According to PBEsol+DMFT, intermetallic Mn₄Pd₃Ni (I4/mmm, No. 139) has a largest long-lived d-shell local moment in the paramagnetic state of 3.847 Bohr magnetons and a max. instantaneous d moment of 3.943 Bohr magnetons.
At the PBEsol+DMFT level, intermetallic CoNi₃Cu₄ (R3m, No. 160) shows a largest long-lived d-shell local moment in the paramagnetic state of 1.015 Bohr magnetons, a max. instantaneous d moment of 1.646 Bohr magnetons and a mass enhancement m*/m of 2.413.
According to PBEsol+DMFT, intermetallic Mg₃NbIr₄ (P4/mmm, No. 123) has a largest long-lived d-shell local moment in the paramagnetic state of 0.046 Bohr magnetons, a max. instantaneous d moment of 1.672 Bohr magnetons and a mass enhancement m*/m of 1.015.
According to PBEsol+DMFT, intermetallic Ru₂Rh₂Co (R3m, No. 160) has a largest long-lived d-shell local moment in the paramagnetic state of 0.691 Bohr magnetons, a max. instantaneous d moment of 1.628 Bohr magnetons and a mass enhancement m*/m of 1.528.
At the PBEsol+DMFT level, intermetallic RuIr₈ (I4/mmm, No. 139) shows a largest long-lived d-shell local moment in the paramagnetic state of 0.119 Bohr magnetons, a max. instantaneous d moment of 1.569 Bohr magnetons and a mass enhancement m*/m of 1.027.
According to PBEsol+DMFT, L10 VRh (+2.25% [110]/[001] shear strain) has a largest long-lived d-shell local moment in the paramagnetic state of 0.397 Bohr magnetons, a max. instantaneous d moment of 1.923 Bohr magnetons and a mass enhancement m*/m of 1.375.
According to PBEsol+DMFT, intermetallic Co₂Cu₃In₅ (P3m1, No. 156) has a largest long-lived d-shell local moment in the paramagnetic state of 0.647 Bohr magnetons, a max. instantaneous d moment of 1.527 Bohr magnetons and a mass enhancement m*/m of 2.008.
According to PBEsol+DMFT, Ti2VMoTe8 (Pmm2) has a largest long-lived d-shell local moment in the paramagnetic state of 0.652 Bohr magnetons, a max. instantaneous d moment of 2.004 Bohr magnetons and a mass enhancement m*/m of 1.394.
According to PBEsol+DMFT, intermetallic Ni₅Al (P4/mmm, No. 123) has a largest long-lived d-shell local moment in the paramagnetic state of 0.362 Bohr magnetons, a max. instantaneous d moment of 1.041 Bohr magnetons and a mass enhancement m*/m of 2.156.
According to PBEsol+DMFT, magnesium vanadium oxide (MgV₂O₄) (R3m, No. 160) (remark: not the ground state) has a largest long-lived d-shell local moment in the paramagnetic state of 1.933 Bohr magnetons and a max. instantaneous d moment of 2.139 Bohr magnetons.
According to PBEsol+DMFT, iron ruthenium gold oxide (FeRuAu₂O₈) (I4̄, No. 82) has a largest long-lived d-shell local moment in the paramagnetic state of 0.955 Bohr magnetons and a max. instantaneous d moment of 1.961 Bohr magnetons.
According to PBEsol+DMFT, intermetallic ScMn₃Pd₁₂ (P4/mmm, No. 123) (remark: doubtful: differences from other cells or methods may come from unequal k-meshes, smearings or other settings) has a largest long-lived d-shell local moment in the paramagnetic state of 4.072 Bohr magnetons and a max. instantaneous d moment of 4.158 Bohr magnetons.
According to PBEsol+DMFT, SrRu2S6 (P-31m) has a largest long-lived d-shell local moment in the paramagnetic state of 0.000 Bohr magnetons and a max. instantaneous d moment of 1.331 Bohr magnetons.
According to PBEsol+DMFT, scandium titanium nitride (Sc₃TiN₂) (P6₃/mmc, No. 194) (at 6 gigapascals) has a largest long-lived d-shell local moment in the paramagnetic state of 0.435 Bohr magnetons, a max. instantaneous d moment of 1.709 Bohr magnetons and a mass enhancement m*/m of 1.268.
At the PBEsol+DMFT level, palladium silicide (PdSi₂) (I4/mmm, No. 139) shows a largest long-lived d-shell local moment in the paramagnetic state of 0.006 Bohr magnetons, a max. instantaneous d moment of 0.771 Bohr magnetons and a mass enhancement m*/m of 1.010.
At the PBEsol+DMFT level, ordered Zr₀.₅Ti₀.₅Pt₅ (C2/m, No. 12) shows a largest long-lived d-shell local moment in the paramagnetic state of 0.063 Bohr magnetons, a max. instantaneous d moment of 1.541 Bohr magnetons and a mass enhancement m*/m of 1.009.
According to PBEsol+DMFT, nickel cobalt germanide (Ni₂CoGe) (F4̄3m, No. 216) has a largest long-lived d-shell local moment in the paramagnetic state of 0.427 Bohr magnetons, a max. instantaneous d moment of 1.440 Bohr magnetons and a mass enhancement m*/m of 1.688.
At the PBEsol+DMFT level, intermetallic Mn₂PtPdNi₂ (P4/mmm, No. 123) shows a largest long-lived d-shell local moment in the paramagnetic state of 3.701 Bohr magnetons and a max. instantaneous d moment of 3.827 Bohr magnetons.
According to PBEsol+DMFT, iron rhodium sulfide (FeRh₂S₄) (P1̄, No. 2) (under uniaxial strain of +2% in the [001] direction) has a largest long-lived d-shell local moment in the paramagnetic state of 0.901 Bohr magnetons, a max. instantaneous d moment of 1.782 Bohr magnetons and a mass enhancement m*/m of 2.128.
At the PBEsol+DMFT level, yttrium manganese iron silicide (YMnFeSi₂) (F222, No. 22) (at 12 gigapascals) shows a largest long-lived d-shell local moment in the paramagnetic state of 1.652 Bohr magnetons and a max. instantaneous d moment of 2.401 Bohr magnetons.
At the PBEsol+DMFT level, Mn₄FeRu₃Ni₄In₄ (P4̄3m, No. 215) shows a largest long-lived d-shell local moment in the paramagnetic state of 3.636 Bohr magnetons and a max. instantaneous d moment of 3.785 Bohr magnetons.
At the PBEsol+DMFT level, cubic ZrCuF₆ shows a largest long-lived d-shell local moment in the paramagnetic state of 0.960 Bohr magnetons and a max. instantaneous d moment of 0.982 Bohr magnetons.
According to PBEsol+DMFT, La3Mn2N3P2 (I4/mmm) has a largest long-lived d-shell local moment in the paramagnetic state of 1.550 Bohr magnetons and a max. instantaneous d moment of 2.379 Bohr magnetons.
At the PBEsol+DMFT level, intermetallic CrNi₇ (Fm3̄m, No. 225) shows a largest long-lived d-shell local moment in the paramagnetic state of 2.850 Bohr magnetons and a max. instantaneous d moment of 3.298 Bohr magnetons.